First-principles data

| Formula | Space group | Case | Functional | Remark | Result |
|---|---|---|---|---|---|
| PtRu₂O₆ | P3̄m1 | - | DFT (r2SCAN) | - | T_N 27 K; T_CW -224 K; width of the magnon spectrum 88 meV; fastest spin-wave speed 30 km s⁻¹ |
| PaUO₄ | I4₁/amd | - | r²SCAN+U shifted to the HSE06 gap | - | α at 589 nm (direct transitions only) 17 per μm |
| Mn₂CoAu | P4/mmm | - | r²SCAN with spin–orbit coupling | - | Mn orbital magnetic moment (spin quantization axis along c) 0.006 μB; Co orbital magnetic moment (spin quantization axis along c) 0.051 μB; m_L(Mn) with spins along the a direction 0.003 μB |
| NdIrSi | P2₁3 | Ir-193 Mossbauer data | DFT (r2SCAN) | - | Ir Mössbauer ΔE_Q 5.02 mm/s; electric field gradient V_zz at Ir 32.5 ×10²¹ V/m²; η of the EFG at Ir 0.00 |
| Ba2Ag3AuGa4 | P-4m2 | - | DFT (r2SCAN) | - | η of the EFG at Ba 0.10; electric field gradient V_zz at Au 13.9 ×10²¹ V/m²; η of the EFG at Au 0.00 |
| NbRuIrPt | Pmmm | - | DFT (r2SCAN) | - | magnitude of C_Q(Ru) 27.5 MHz; highest nuclear quadrupole resonance frequency of ruthenium 7.49 MHz; electric field gradient V_zz at Ir 5.29 ×10²¹ V/m²; η of the EFG at Ir 0.16; magnitude of C_Q(Ir) 104 MHz; highest nuclear quadrupole resonance frequency of iridium 52.4 MHz |
| Nb₁₄FeIr | P4/mmm | - | r²SCAN with spin–orbit coupling | - | Fe orbital magnetic moment (spin quantization axis along c) 0.061 μB; Fe orbital magnetic moment (spin quantization axis along [110]) 0.063 μB; Ir orbital magnetic moment (spin quantization axis along [110]) 0.013 μB |
| CaPuIrO₆ | P3̄1c | - | r²SCAN shifted to the HSE06 gap | - | α at 589 nm (direct transitions only) 19 per μm |
| baddeleyite titanium dioxide | - | Cl substituting for O (Cl_O), 4e (0.44, 0.18, 0.65), under optimal growth conditions for forming this defect | r²SCAN with HSE06 band edges | further charges may be stable | formation energy in the +1 charge state with the Fermi level at the valence band maximum -0.15 eV |
| Ga4SiO8 | C2/m | Mn on Ga's site, site 4i at 0.46 0 0.28, in the growth that favours it most | r²SCAN with HSE06 band edges | further charges may be stable | ΔH_f (E_F = E_VBM + E_g/2) 1.32 eV |
| ZnMnRuO₆ | P4₂nm | - | r²SCAN with spin–orbit coupling | - | Mn orbital magnetic moment (spin quantization axis along c) -0.014 μB; Ru orbital magnetic moment (spin quantization axis along c) -0.024 μB; m_L(Mn) with spins along the a direction -0.016 μB; m_L(Ru) with spins along the a direction -0.028 μB |
| Ba2AlNbO6 | Fm-3m | W on Nb's site | r²SCAN with HSE06 band edges | further charges may be stable | 0–0 transition energy for hole capture starting from charge state 0 3.80 eV; d_FC (hole capture, initial charge state 0) 0.97 eV; avg. phonon energy (h⁺ capture at q = 0) 79 meV; PL peak position for radiative hole capture by the 0 charge state 2.82 eV; 300 K emission peak width (FWHM) for capture of a VBM hole by the 0 charge state 0.68 eV |